Calculated properties

Calculations on the reaction O-H* + GaMe2(OiPr) → O-GaMe(OiPr)* + CH4 (first ligand exchange) on hydroxylated β-Ga$_{2}$O$_{3}$(010) surface (5.8 terminal OH nm⁻², 5.8 bridging OH nm⁻²) (1.37 nm² surface cell) with r²SCAN+rVV10 (remark: other bonds change too) yield a Bader charge of the reacting H atom at the transition state of 0.47 e, a Bader charge of the reacting Ga atom at the transition state of 1.65 e and a Bader charge of the reacting C atom at the transition state of -0.51 e.